Simulation summary

| Compound | Space group | Method | Bulk modulus [GPa] |
|---|---|---|---|
| TiGe$_{16}$Si$_{15}$S$_{48}$ | P1, #1 | r²SCAN+D4 | 19 |
| Ho8Cr7TaO32 | I-42m | r²SCAN+U | 145 |
| příbramite (CuSbSe$_2$) | - | r²SCAN+rVV10 | 49 |
| Pb$_2$RuHf$_6$ | P$\bar{6}$2m, #189 | DFT-r2SCAN | 120 |
| ZrFe3Ge2 | P6/mmm | DFT-r2SCAN | 148 |
| FeSrNaF$_6$ | P2$_1$2$_1$2$_1$, #19 | DFT-PBEsol | 43 |
| Ba2Ti11O24 | P1 | DFT-r2SCAN | 128 |
| Cu$_{15}$TiLa$_{16}$Sb$_{32}$ | I$\bar{4}$2m, #121 | r²SCAN+rVV10 | 72 |